DFT results

formula  symmetry  method  atomic volume [Å^3/atom]
CrWB₂  Amm2  MACE-MPA-0 (machine-learned potential)  9.3
Cu₂TlSe₂  I4/mmm  PET-OMat-S (machine-learned potential)  21.5